DFT results

- β-Si3N4(0001) with 6.0 NH2 and 6.0 NH per nm², band of the scissor of NH2 bonded to Si (5 modes per cell) at the reacting site before the step N-H* + Hf(NMe2)4 → N-Hf(NMe2)3* + HNMe2, 1.5 nm² cell: r²SCAN+rVV10 (remark: such values missed their lab check in r2SCAN+rVV10) lowest harmonic normal-mode frequency within the band 1522 cm^-1, highest harmonic frequency in the band 1535 cm^-1, harmonic vibrational wavenumber for light polarised along the surface normal 1535 cm^-1, harmonic IR band position for light polarized parallel to the surface 1524 cm^-1
- clean, 2×1-reconstructed (001) face of silicon, band of the bend of SiH bonded to three Si (2 modes per cell) at the reacting site after the step GeH4(g) → GeH3* + H* (at neighbouring atoms of two dimers in one row (bare Si and bare Ge)), 2.4 nm² per periodic cell: r²SCAN+rVV10 (remark: the product may have lower forms) lowest harmonic normal-mode frequency within the band 618 cm^-1, highest harmonic frequency in the band 632 cm^-1
- AlN(10-10) with all Al on-top sites singly occupied by NH2 and all N on-top sites by H, band of the rock of CH3 bonded to N (mixed with the rock of CH3 bonded to C; the highest in wavenumber of 3 such; 3 modes per cell) at the reacting site after the step N-H* + Hf(NEtMe)4 → N-Hf(NEtMe)3* + HNEtMe, 0.9 nm² per periodic cell: r²SCAN+rVV10 (remark: noisy force constants; the product may have lower forms) lowest harmonic normal-mode frequency within the band 1215 cm^-1, highest harmonic frequency in the band 1240 cm^-1
- Ge(110) slab with H atoms on the remaining surface sites, band of the Ge-H stretch of GeH bonded to three Ge (2 modes per cell) at the reacting site after the step SiH3CH3(g) → SiH2CH3* + H* (at two bonded surface atoms (bare Ge and bare Ge)), 1.4 nm² per periodic cell: r²SCAN+rVV10 (remark: the product may have lower forms) lowest harmonic normal-mode frequency within the band 2031 cm^-1, highest harmonic frequency in the band 2040 cm^-1
- Si0.5Ge0.5(100)-(2×1) with the single dangling bond of every dimer atom passivated by H, band of the antisymmetric C-H stretch of CH3 bonded to N (the higher in wavenumber of 2 such; 3 modes per cell) at the reacting site after the step Si-H* + Hf(NMe2)4 → Si-Hf(NMe2)3* + HNMe2, 1.2 nm² per periodic cell: r²SCAN+rVV10 (remark: one random arrangement of the alloy; the product may have lower forms) lowest harmonic normal-mode frequency within the band 3080 cm^-1, highest harmonic frequency in the band 3085 cm^-1
- Ru(0001), with a quarter layer of O in hcp hollows (2×2), band of the symmetric Ru-O stretch of O bonded to three Ru (mixed with the motion of the slab's own bonds; 4 modes per cell), 1.0 nm² per periodic cell: r²SCAN+rVV10 (remark: such values missed their lab check in r2SCAN+rVV10) lowest harmonic normal-mode frequency within the band 520 cm^-1, highest harmonic frequency in the band 539 cm^-1
- α-cristobalite SiO2(101) with a surface NH2 density of 4.9 nm⁻², band of the twist of CH2 bonded to C and N (3 modes per cell) at the reacting site after the step N-H* + Hf(NEtMe)4 → N-Hf(NEtMe)3* + HNEtMe, 1.6 nm² per periodic cell: r²SCAN+rVV10 (remark: such values missed their lab check in r2SCAN+rVV10; one of several forms of this termination; the product may have lower forms) lowest harmonic normal-mode frequency within the band 1296 cm^-1, highest harmonic frequency in the band 1330 cm^-1, harmonic vibrational wavenumber for light polarised along the surface normal 1328 cm^-1, harmonic IR band position for light polarized parallel to the surface 1320 cm^-1
- hydroxylated α-Al2O3(0001) surface with 15.3 bridging OH groups per nm², band of the bend of OH bonded to two Al (the 2nd highest in wavenumber of 3 such; 2 modes per cell) at the reacting site after the step O-H* + SiMe3(NMe2) → O-SiMe3* + HNMe2, 1.4 nm² per periodic cell: r²SCAN+rVV10 (remark: such values missed their lab check in r2SCAN+rVV10; the product may have lower forms; less sure, as it couples to atoms that were held) lowest harmonic normal-mode frequency within the band 806 cm^-1, highest harmonic frequency in the band 835 cm^-1
- hydroxylated (-111)-oriented monoclinic HfO2 surface with 2.3 × 10¹⁴ terminal and 2.3 × 10¹⁴ bridging OH per cm², band of the Hf-Cl stretch of Cl bonded to Hf (mixed with the skeletal bend at Hf bonded to seven O; 2 modes per cell) at the reacting site after the step O-HfCl3* + H2O → O-HfCl2(OH)* + HCl (earlier: HfCl4 binds at O-H and loses Cl as HCl), 1.3 nm² per periodic cell: r²SCAN+rVV10 (remark: such values missed their lab check in r2SCAN+rVV10; the product may have lower forms; less sure, as it couples to atoms that were held) lowest harmonic normal-mode frequency within the band 357 cm^-1, highest harmonic frequency in the band 377 cm^-1
- 4H-SiC(0001) with 1 ML of H atop the surface Si atoms, band of the antisymmetric deformation of CH3 bonded to Si (6 modes per cell) at the reacting site after the step Si-H* + SiMe3(NMe2) → Si-SiMe3* + HNMe2, 1.0 nm² per periodic cell: r²SCAN+rVV10 (remark: the product may have lower forms) lowest harmonic normal-mode frequency within the band 1434 cm^-1, highest harmonic frequency in the band 1463 cm^-1
- amorphous InGaZnO4 surface model (OH coverage = 6.9 nm⁻²), band of the torsion of OH bonded to Ga (mixed with the bend of OH bonded to two Zn; 2 modes per cell), 1.2 nm² per periodic cell: r²SCAN+rVV10 (remark: such values missed their lab check in r2SCAN+rVV10; one small patch, and a learned potential made the glass) lowest harmonic normal-mode frequency within the band 512 cm^-1, highest harmonic frequency in the band 521 cm^-1, harmonic vibrational wavenumber for light polarised along the surface normal 514 cm^-1, harmonic IR band position for light polarized parallel to the surface 519 cm^-1
- a-Si2N2O surface model with a mixed termination of NH2 at 1.7/nm², OH at 3.4/nm² and NH at 3.4/nm², band of the antisymmetric Si-N stretch of NH bonded to two Si (mixed with the Si-O stretch of OH bonded to Si; 2 modes per cell), 1.2 nm² per periodic cell: r²SCAN+rVV10 (remark: such values missed their lab check in r2SCAN+rVV10; one small patch, and a learned potential made the glass) lowest harmonic normal-mode frequency within the band 903 cm^-1, highest harmonic frequency in the band 923 cm^-1